Simulation summary

monoclinic Zn2HgCdS4 [Pm], on the lattice of CdHgZn2Se4 by DFT (PBEsol) => bulk modulus 33 GPa
LiAg2TaSe4 [I-4] by PET-MAD-S 1.6 (machine-learned potential) => bulk modulus 38 GPa
Ta4TiV3Fe4 [P2/m] by PET-OMat-S (machine-learned potential) => bulk modulus 191 GPa
Ba3SiAlSn2 [Imm2], on the lattice of Ba3GaAlSn2 by DFT (PBEsol) => bulk modulus 31 GPa
trigonal Al6In2N5As3 [P3m1] by PET-OMAD-S (machine-learned potential) => bulk modulus 85 GPa
Ti2Fe2RhCuAl2 [P-4m2] by PET-OMat-S (machine-learned potential) => bulk modulus 167 GPa
hexagonal Au2Sr2PAs [P-6m2] by PBEsol+D3 => bulk modulus 64 GPa
Sc2ZnAl [P4/mmm] by DFT (PBEsol) => bulk modulus 83 GPa
tetragonal InAuNi2 [P4/mmm] by DFT (PBEsol) => bulk modulus 172 GPa
monoclinic IrPTe [P2_1/c] by r2SCAN meta-GGA => bulk modulus 155 GPa
orthorhombic PdPt [Pmmn] by r2SCAN meta-GGA => bulk modulus 230 GPa
CdMg4Se3Te2 [Cm] by DFT (PBEsol) => bulk modulus 43 GPa
rhombohedral AlInS2 [R-3m] by r2SCAN meta-GGA => bulk modulus 63 GPa
AgGa5 [I4/mcm] by DFT (PBEsol) => bulk modulus 67 GPa
Rb4NaI5 [Immm] by DFT (PBEsol) => bulk modulus 12 GPa
rhombohedral Cu8SF6 [R-3] by PET-MAD-S 1.6+D3(BJ) (machine-learned potential) (remark: doubtful: it relaxed to a cell whose proportions differ from the given one's by over 8%) => bulk modulus 55 GPa